| crystal | space group | system | functional | remark | result |
|---|---|---|---|---|---|
| Si5C4Ge | Cm | - | AM05 | - | density of states within about 0.4 eV of the Fermi level 0.088 states/eV per atom |
| InAl2P2As | P3m1 | Se substituting for P (next to 3 Al and 1 In), 12.5% Se | PBE0 | doubtful | calculated widest gap near the Fermi level 1.696 eV; net spin moment of the cell 0.000 μB; largest spin moment on one atom 0.000 μB |
| WRu$_{3}$O$_{8}$ | P2/m | neutral interstitial C (C$_\text{i}$), 24-atom host supercell | GGA-PBE | - | largest shift of a host atom 1.092 Å |
| B2NP | R3m | (11-20) surface, 7.2 Å film | GGA-PBEsol | - | electron affinity 4.9 eV |
| ZrCuSi2 | P4/nmm | (100) surface, 5.5 Å film | GGA-PBEsol | - | surface energy 2.1 J/m2 |
| BAs | P63/mmc | sheet, 1 layer | HSE | - | ionization potential 5.2 eV |
| HfMoCN (11-20) | P3m1 | 5.9 Å thick film | GGA-PBEsol | - | surface energy 2.9 J/m2 |
| MgCd5Se6 | P3m1 | neutral Se vacancy (site 3 of 6), 48-atom cell | r²SCAN | - | mean outward shift of the defect site's first shell of neighbours -0.283 Å; largest shift of a host atom 0.824 Å |
| InBiGaAlSb$_{4}$ | I-4 | - | HSE03 | - | calculated band gap 0.0 eV |
| Na$_{3}$VO$_{4}$ (100) | I-42m | 7.5 Å thick film | GGA-PBEsol | - | calculated smallest direct gap 2.186 eV |
| Mo$_{2}$SSe$_{3}$ | C2/m | 2D sheet, layer count 1 | LDA | - | cleavage energy 0.3 J/m2 |
| InSbTe$_{3}$ | R3m | 2D sheet, 3 monolayers | LDA | doubtful | work function 5.3 eV |
| MgZnSe$_{2}$ (11-20) | P3m1 | 8.3 Å thick film | PBE+D3(BJ) | doubtful: it includes the strain energy of another functional's geometry | surface energy 0.6 J/m2 |
| W | Im-3m | - | SCAN | - | density of states within about 0.4 eV of the Fermi level 0.426 states/eV per atom |
| Li$_{2}$CdCl$_{4}$ | Fd-3m | - | GGA-PBEsol | - | electron effective mass 0.40 m_e |
| Ga$_{2}$TeSe | P-6m2 | - | PET-OMat-S+D3(BJ) (machine-learned potential) | - | bulk modulus 29 GPa |